{"formula": "AlIn2PAs2", "sg": "#119", "xc": "PBEsol", "hole mass (harmonic mean over directions) [m_e]": 0.110, "shear modulus (Hill average) [GPa]": 32.46, "Young's modulus (Hill average) [GPa]": 83.41, "elastic constant C11 [GPa]": 115.2, "elastic constant C12 [GPa]": 28.98}